[AM05] Cu2SSe (P-6m2): density of states within about 0.2 eV of the Fermi level = 0.682 states/eV per atom, mean Fermi velocity = 4.658 10⁵ m/s
[r²SCAN] HfNiSi2 (Pmn21): theoretical band gap = 0.00 eV
[MACE-MPA-0 (machine-learned potential)] Li2O2Pb (C2/c): bulk modulus = 41 GPa
[PBEsol] Al4Ga3Sb5As2 (R3m): density = 4.662 g/cm³, mean distance to the nearest neighbour = 2.579 Å, lattice constant a = 4.262 Å, lattice constant c = 73.06 Å, mean distance from the Sb site to its 4 nearest neighbours = 2.642 Å